According to r2SCAN, LaNiSnGe2 (I4mm, #107) has a magnetic moment of 0.00 Bohr magnetons per atom. According to r2SCAN, Ba2CdAs2 (Cmc2_1, #36) has a magnetic moment of 0.00 Bohr magnetons per atom. At the optB86b-vdW level, YI3 (yttrium iodide) (Cmcm, #63) shows a magnetic moment of 0.00 Bohr magnetons per atom. According to r2SCAN, Ba3Er2O5Te (P4/mmm, #123) (remark: 4f moments left out) has a magnetic moment of 0.00 Bohr magnetons per atom.